When SrRb2GeCl6 in P21/c is calculated with r2SCAN+rVV10, the energy above the convex hull is 56 meV per atom, the cohesive energy of the solid is 3.63 eV per atom and the calculated density is 2.99 g/cm³.